Simulation summary

Task: estimate the PBEsol on HSE06 geometries result for a complex of magnesium substituting for silicon and a carbon vacancy in 4H-CSi (4H polytype, charge -1, spin 1/2, on the hexagonal site of C and the quasi-cubic site of Si, about Cs symmetry, nucleus: Si with 3 C at 1.87 to 1.91 Å, 3.2 Å from the atom with the most spin, mean of 2 alike) (remark: the isotropic part lacks core polarization).
Answer: ²⁹Si isotropic hyperfine coupling constant -61.5 MHz and anisotropic ²⁹Si hyperfine constant b (A∥ = a + 2b) -8.87 MHz

Task: estimate the PBEsol on HSE06 geometries result for tantalum at an interstitial site in β-N4Si3 in P63/m, #176 (charge -2, spin 1/2, about C1 symmetry, nucleus: Si with 4 N at 1.83 to 1.93 Å, 2.85 Å from the atom with the most spin) (remark: a lower, rearranged state exists; the isotropic part lacks core polarization).
Answer: ²⁹Si isotropic hyperfine coupling constant 30.6 MHz and anisotropic ²⁹Si hyperfine constant b (A∥ = a + 2b) 1.21 MHz

Task: estimate the hybrid DFT (HSE06) result for substitutional sulfur in diamond cubic Si (charge +1, spin 1/2, about C3v symmetry, nucleus: Si with 4 Si at 2.35 to 2.37 Å, 2.35 Å from the atom with the most spin, mean of 9 alike) (remark: the isotropic part lacks core polarization).
Answer: ²⁹Si isotropic hyperfine coupling constant 5.60 MHz and anisotropic ²⁹Si hyperfine constant b (A∥ = a + 2b) 0.16 MHz

Q: What does PBEsol on HSE06 geometries give for a complex of carbon substituting for silicon and hydrogen at an interstitial site in α-quartz O2Si in P3221, #154 (charge 0, spin 1/2, about C1 symmetry, nucleus: Si with 4 O at 1.60 to 1.65 Å, 2.67 Å from the atom with the most spin) (remark: this charge is never the stable one; the isotropic part lacks core polarization)?
A: The ²⁹Si isotropic hyperfine coupling constant is -16.5 MHz and the anisotropic ²⁹Si hyperfine constant b (A∥ = a + 2b) is -2.01 MHz.